Simulation summary

* orthorhombic Mg₃Cd₃Zn₂O₈ (No. 38), neutral zinc antisite on the magnesium site (site 3 of 3), 32-atom simulation cell, with respect to the elemental phases: DFT-PBEsol formation enthalpy 2.7 eV
* orthorhombic strontium peroxide (1 0 0) (No. 63), slab thickness = 12.9 Å: HSE12 IP 5.4 eV
* tetragonal Ir₂PdGa₃ (1 0 1) (No. 123), slab thickness = 14.0 Å: DFT-r2SCAN vacuum work function 4.3 eV
* Sc6Al2O (Fm-3m), Se substituting for O, 1 in 4: DFT-r2SCAN DOS within ~0.4 eV of EF 0.970 states/eV per atom
* rhombohedral Ti₄VAl₂C₃ (No. 160), substitutional silicon impurity at the carbon site (site 2 of 3), 1 out of 12: DFT-PBEsol substitution energy E_sub 3.8 eV
* tetragonal WPd₃Cu₂ (1 1 0) (No. 123), slab thickness = 7.8 Å: GAM (remark: doubtful) DOS within ~0.2 eV of EF 0.696 states/eV per atom
* trigonal RaCa₂As₂ (No. 164): PET-MAD-S 1.6 (machine-learned potential) average volume per atom 34 Å³ per atom
* Ta2CrRu (Fm-3m), Mn substituting for Ru, 1 in 8: r2SCAN+rVV10 substitution energy E_sub 0.7 eV
* Pd5Ni2 (I4/mmm), (100) surface, 6.7 Å film: DFT-PBEsol vacuum work function 4.8 eV
* tetragonal La₃Si₂C₂ (1 0 0) (No. 139), slab thickness = 3.8 Å: r2SCAN+SOC DOS within ~0.2 eV of EF 0.764 states/eV per atom
* Sc2AsPO8 (Amm2): revTPSS (remark: doubtful: it includes the strain energy of another functional's geometry) mixing enthalpy with respect to Cmcm ScPO₄ and Cmcm ScAsO₄ 6.963 meV atom⁻¹
* RuRhAl2 (Fm-3m), Ir substituting for Rh, 1 in 8: DFT-PBEsol (remark: doubtful) DOS within ~0.4 eV of EF 0.420 states/eV per atom
* trigonal Na₄SeS₃ (No. 156): DFT-PBEsol average volume per atom 22 Å³ per atom
* tetragonal Ag₇Cu (1 1 0) (No. 123), slab thickness = 10.1 Å: DFT-HSE06 DOS within ~0.2 eV of EF 0.214 states/eV per atom
* monoclinic PtPd₆Au₂ (No. 12): BEEF-vdW calculated band gap 0.0 eV
* rhombohedral Sc₄Ru₂PdGa (No. 166), substitutional silver impurity at the ruthenium site, 1 out of 8: DFT-HSE06 DOS within ~0.4 eV of EF 0.385 states/eV per atom